Calculated properties

According to rev-vdW-DF2, the reaction cyclo[CCHCHCHCH]* → cyclo[CCCHCHCH]* + H* on Ni/Si-terminated NiSi(111) precovered with 13.0 Si per nm² (slab cell with a surface area of 1.16 nm²) (remark: not checked against measurements) has a reaction energy for separately adsorbed reactants and products of -0.47 eV.

At the r2SCAN+rVV10//rev-vdW-DF2 level, the reaction Ru(PhEt)(chd)* + O* → Ru(chd)* + cyclo[C(CH2CH3)CH(O)CHCHCHCH]* on Ru(10-15) (PhEt: ethylbenzene, chd: 1,3-cyclohexadiene) (remark: this method puts whole depositions too far uphill; a bond is so stretched that an adsorbate may be little more than its pieces) shows a reaction energy for separately adsorbed reactants and products of 0.79 eV.

At the optB88-vdW//rev-vdW-DF2 level, CH2CHCH2(a) → CH2CCH2(a) + H(a) on the Mo(111) facet (remark: not checked against measurements) shows a reaction energy for separately adsorbed reactants and products of -0.06 eV.

According to optB88-vdW//rev-vdW-DF2, CCHCCHC(ads) → CCHC(ads) + CHC(ads) on Co(0001) (remark: not checked against measurements) has a reaction energy for separately adsorbed reactants and products of 0.35 eV.